Simulation summary

α-cristobalite SiO2(101) with 4.9 single silanols per nm², band of the O-H stretch of OH bonded to Si (mixed with the O-H stretch of OH bonded to B and Hf; 2 modes per cell) at the reacting site after the step B-O-H* + HfCl4 → B-O-HfCl3* + HCl (earlier: BCl3 binds at O-H and loses Cl as HCl, then H2O replaces the grafted group's Cl with OH, releasing HCl (twice)), 1.6 nm² cell by r²SCAN+rVV10 (remark: such values missed their lab check in r2SCAN+rVV10; the product may have lower forms) => harmonic band position averaged over modes with intensities as weights 3772 cm-1, anharmonic wavenumber ν̃_anh (Morse approximation) 3583 cm-1, harmonic wavenumber after deuteration (H → D) 2748 cm-1
clean silicon (100) surface with p(2×2) dimer buckling, gain peak (mostly the antisymmetric deformation of CH3 bonded to N) in the infrared difference spectrum (after less before, reacting groups only, field normal to the surface, 20 cm-1 line width) of the step HfCp(NMe2)3 → Hf(C5H5)(NMe2)2* + NMe2*, 1.2 nm² cell by r²SCAN+rVV10 (remark: the product may have lower forms) => harmonic vibrational wavenumber ν̃ 1466 cm-1
hexagonal La2O3 (P-3m1), Ge on La's site next to interstitial H, charge +2, C1 symmetry, local vibrational mode: the highest of 3 found about its light atoms, mainly a stretch of O-H by r²SCAN (remark: rough, as the stretch pulls hard on its neighbours) => ω_harm 3546 cm-1, harmonic vibrational frequency of the deuterated defect (H → D) 2581 cm-1, harmonic frequency ω with an O atom 0.97 Å away from the defect's H labeled as ¹⁸O instead of ¹⁶O 3534 cm-1
uncovered (110) face of molybdenum, band of the bend of CH bonded to two C and Mo (mixed with the C-C stretch of CH bonded to two C and Mo; bend of CH bonded to two C and two Mo; the higher in wavenumber of 2 such; one mode per cell) at the reacting site before the step C5H5* → C5H4* + H* (earlier: Cp is adsorbed alone), 1.1 nm² cell by PBEsol (remark: such values missed their lab check in r2SCAN+rVV10) => harmonic vibrational wavenumber ν̃ 1306 cm-1